Simulation summary

Calculations on the surface step Al(acac)(CH3)* → Al(CH3)* + acac* on the ruthenium (10-11) surface (acac: acetylacetonate) with rev-vdW-DF2 (remark: the barrier may be too low, as DFT didn't follow the whole path) yield a Al-O distance in the transition state (breaking bond) of 3.28 Å, a magnitude of the transition state's imaginary frequency (rigid slab) of 42 cm-1, a net Bader charge on the adsorbate in the transition state of 0.02 e and a zero-point correction to the forward barrier of -0.06 eV.

Calculations on a Ga atom (bonded to 2 O at 1.83 to 1.85 Å and 2 N at 1.87 to 1.99 Å; bonded to the added N; 1.0 Å into the amorphous InGa3Zn2O8 from the interface) at an O vacancy with 2 N in place of 2 O beside it (charge 0; 0.2 Å into the amorphous InGa3Zn2O8 from the interface) in a stack of amorphous HfO2 on amorphous InGa3Zn2O8 with HSE06 ΔSCF (remark: atoms' shifts narrowly missed their lab check; one small model of the interface; includes a wider rearrangement of the stack; atoms move off their sites) yield a core-level Ga 2p binding-energy shift (relative to the same atom without the defect) of -0.45 eV.

With PBEsol (partly with r2SCAN force constants) + T-matrix and Boltzmann transport, we obtain for N_{O} in monoclinic HfO2 (CN = 3 O site, charge +4, 1 unpaired electron, N relaxed away from the lattice site (vacancy plus neighbouring interstitial-like), free-carrier scattering neglected, 1e20 defects per cm³, direction average) (remark: the same calculation in r2SCAN missed its lab check on dopants that give free carriers; leaves out scattering by the defect's spin or reorientation; the host's anharmonic force constants fit less well than usual) a lattice thermal conductivity at 300 K (with only the defect's mass change) of 13.1 W/(m K).

Calculations on a C atom (in C2HF3O2; bonded to 3 F and C) of reacted CF3COOH (turned into C3H4F3O2 (with CH3 from the slab, on Si)) on a-SiO2 with 2.1 OSiMe3/nm² and 2.1 OH/nm² (coverage 0.69 × 10¹⁴ cm⁻²) with PBEsol ΔSCF on r2SCAN+rVV10 geometries (remark: not checked against measurements; one small patch, and a learned potential made the glass; the surface is metastable, as it has a lower form; other products may be lower) yield a core-level C 1s binding-energy shift (relative to C bonded to 3 F and C in gaseous CF3COOH) of -2.10 eV.

With r2SCAN on HSE06 geometries, we obtain for O_{C}-Be_{C} in C [Fd-3m] (charge -1, spin 1/2, about Cs symmetry, nucleus: C with 4 C at 1.53 to 1.55 Å, 2.33 Å from the atom with the most spin) a net spin on the atom (in its Voronoi cell) of 0.034 electrons.

With HSE06 on r2SCAN geometries, we obtain for a Ga atom (bonded to 4 O; 3.27 Å from the defect) at an O vacancy holding one H (charge -1; as H on metal; the missing O was bonded to 3 Ga; nearest metals Ga at 1.6 Å, Ga at 1.9 Å, Ga at 2.1 Å, Ga at 3.2 Å and Ga at 3.4 Å) in amorphous form of Ga2O3 (remark: such values missed their lab check; a learned potential made the glass; metals trap two of the electrons) a quadrupole coupling C_Q of ⁷¹Ga of 9.7 MHz.

With DFT (r2SCAN), we obtain for brittle cleavage parallel to the (10-11) crystallographic plane of MoSi2 [P6_222] (C40-type structure, one atomic plane shared out between the two cleavage faces, with Si outermost on both) (remark: r2SCAN probably overstates the clean faces' magnetism; treated as a metal, though r2SCAN gives it a small gap; this cut was chosen for its relaxed work, and a flat one may break fewer bonds) a largest atomic magnetic moment (at a rigid opening of 3.6 Å) of 0.21 μB and a largest atomic magnetic moment (rigidly separated, far apart) of 0.24 μB.

With r2SCAN+rVV10, we obtain for P42/nmc tetragonal HfO2, Ba on 6.25% of cation sites, compensating O vacancies on 3.12% of O sites (lattice-matched to the polar phase's (001) plane under -2% biaxial strain, own minimum-energy orientation, cation disorder from a single Hf30Ba2O62 SQS) (remark: the tetragonal cell is distorted, and is tetragonal only on average) an effective coordination number of Ba of 7.6, a mean bond length of Ba of 2.610 Å, an effective coordination number of Hf of 6.6, a mean bond length of Hf of 2.122 Å, an effective coordination number of O of 3.3 and a mean bond length of O of 2.127 Å.